Calculated properties

Within ωB97X-D3(BJ), the TS for gas-phase activation of HBr by Ru(C$_{6}$H$_{6}$) via oxidative addition to form RuH(C$_{6}$H$_{6}$)Br (singlet pathway) (remark: spin-contaminated) is found to have a length of the Br-H bond being cleaved of 1.44 Å, a Mayer bond order (MBO) of the Br–H bond being broken of 0.91, a forming Ru–Br bond length of 2.61 Å, a Mayer bond order (MBO) of the Ru–Br bond being formed of 0.39, a forming Ru–H bond length of 2.61 Å and a Mayer bond order (MBO) of the Ru–H bond being formed of 0.05.

the initial complex formed between RhCl3 and HBr in the gas phase before the oxidative-addition step that yields RhHBrCl3 (2S+1 = 1) was studied in ωB97X-D3(BJ), where its r(Br–H) of the scissile bond equals 1.43 Å, its MBO(Br–H) for the bond broken during the reaction equals 0.93, its r_Rh–Br (bond formed during the reaction) equals 2.59 Å, its Mayer bond order of the Rh–Br bond formed in the reaction equals 0.45, its r_Rh–H (bond formed during the reaction) equals 2.96 Å and its Mayer bond order of the Rh–H bond formed in the reaction equals 0.00.

Within ωB97X-D3(BJ), the transition state of the gas-phase oxidative addition Ir(acac)(CO)2 + HBr → IrH(acac)Br(CO)2 (singlet path; acac: acetylacetonate) is found to have a length of the Br-H bond being cleaved of 1.84 Å, a Mayer bond order (MBO) of the Br–H bond being broken of 0.39, a forming Ir–Br bond length of 2.77 Å, a Mayer bond order (MBO) of the Ir–Br bond being formed of 0.43, a forming Ir–H bond length of 1.62 Å and a Mayer bond order (MBO) of the Ir–H bond being formed of 0.59.